Simulation summary

WTi5C6 in P-6m2
functional: DFT (r2SCAN)
density of states within about 0.4 eV of the Fermi level: 0.357 states/eV per atom